Computed values

r2SCAN run on Ru (P6₃/mmc), ordered alloy with Ta substituting for 1 of 16 Ru atoms, electrically neutral P6̄m2 cell of Ru₁₅Ta, tensile test along [0001], fully relaxed apart from the imposed strain (remark: run without spin, though a magnetic state lies lower at the highest stress) finished: elastic strain energy per atom under a tensile strain of 1% = 2.3 meV atom⁻¹, elastic strain energy per atom under a tensile strain of 2.5% = 14.1 meV atom⁻¹, elastic strain energy per atom under a tensile strain of 5% = 53.6 meV atom⁻¹, elastic strain energy per atom under a tensile strain of 7.5% = 113.9 meV atom⁻¹, elastic strain energy per atom under a tensile strain of 8.8% = 150.4 meV atom⁻¹, elastic strain energy per atom under a tensile strain of 10% = 190.2 meV atom⁻¹